DFT results

Crystal & Symmetry & Functional & Remark & Result \\
\hline
I$\bar{4}$2d copper gallium diselenide (101) with a Fm$\bar{3}$m sodium hydride (100) overlayer & - & r2SCAN+rVV10 with HSE06 band edges & - & hole barrier from NaH into CuGaSe$_2$ -0.994 eV; electron barrier from CuGaSe$_2$ into NaH 2.54 eV \\
La3Cu4Si4 & Immm & r²SCAN & - & volume 19.4 Å^3/atom \\
P6$_3$/mmc gallium(II) sulfide (0001) with a P$\bar{6}$m2 indium monoselenide (0001) overlayer & - & r2SCAN+rVV10 with HSE06 band edges & - & hole barrier from InSe into GaS 0.426 eV; electron barrier from GaS into InSe -0.750 eV \\
lithium gallate (010) (β-NaFeO2 type) with a platinum (001) overlayer & - & r2SCAN+rVV10 with HSE06 band edges & - & electron Schottky barrier 2.08 eV \\
Cmcm YGe$_3$ (001)/R$\bar{3}$m RbTmO$_2$ (0001) junction & - & r2SCAN+rVV10 & this method failed a lab check: work of separation & ideal work of separation (W$_{sep}$) 0.321 J/m² \\
tungsten ditelluride/Mo$_{0.25}$W$_{0.75}$S$_2$ bilayer & - & r2SCAN+rVV10 & - & interface binding energy 17.7 meV/Å^2; interlayer distance 3.66 Å; potential step due to the interface dipole -0.0887 eV \\
Cmc2$_1$ molybdenum diphosphide (010) on I4$_1$/amd gadolinium vanadate (110) & - & r2SCAN+rVV10 with HSE06 band edges & this method failed a lab check: a barrier's change between two metals on one substrate; 4f levels left out & electron Schottky barrier 0.420 eV; hole Schottky barrier 4.04 eV \\
P63/mmc VP(10-10) on F-43m BAs(100), fit 2 & - & r2SCAN+rVV10 & - & shortest distance across the interface 1.95 Å; interface dipole potential step ΔV -0.490 eV \\
P4/nmm TaMoN (001) on Fddd scandium(III) selenide (001) & - & r2SCAN+rVV10 with HSE06 band edges & this method failed a lab check: a barrier's change between two metals on one substrate & electron Schottky barrier 0.171 eV; hole Schottky barrier 1.08 eV \\
P$\bar{4}$3m copper tantalum sulfide (110) with a Pnma yttrium chromite (001) overlayer & - & r2SCAN+rVV10 with HSE06 band edges & - & hole barrier from YCrO$_3$ into Cu$_3$TaS$_4$ -0.936 eV; electron barrier from Cu$_3$TaS$_4$ into YCrO$_3$ 0.649 eV \\
antimony in contact with germanium (111) & - & r2SCAN with HSE06 band edges & this method failed a lab check: a barrier's change between two contacts on one III–V crystal; this method failed a lab check: a barrier's change between two nitrides or other such compounds on Si or Ge & electron Schottky barrier 0.384 eV; hole Schottky barrier 0.269 eV \\
NiAl(110) on LaAlO3(10−14) (rhombohedral perovskite structure) & - & r2SCAN+rVV10 & - & interfacial distance 2.10 Å \\
I4$_1$/amd tin (100)/P4/mmm platinum manganese (101) junction & - & r2SCAN+rVV10 & - & ideal work of separation (W$_{sep}$) 2.12 J/m²; shortest distance across the interface 2.69 Å; contact potential difference (CPD) -1.01 eV \\
I-42d ZnSnP2(100) on Amm2 BaTiO3(100), fit 2 & - & r2SCAN+rVV10 with HSE06 band edges & - & hole barrier from ZnSnP$_2$ into BaTiO$_3$ 2.00 eV; electron barrier from BaTiO$_3$ into ZnSnP$_2$ 0.205 eV \\
Cmcm zirconium disilicide (010)/P4$_3$2$_1$2 silica (101) junction, lattice match 3 & - & r2SCAN+rVV10 & this method failed a lab check: work of separation & ideal work of separation (W$_{sep}$) 2.15 J/m² \\
P4$_2$/n Hf$_3$Ge (110) on F$\bar{4}$3m SiGe (110) & - & r2SCAN+rVV10 with HSE06 band edges & this method failed a lab check: a barrier's change between two metals on one substrate & electron Schottky barrier 0.714 eV; hole Schottky barrier 0.294 eV \\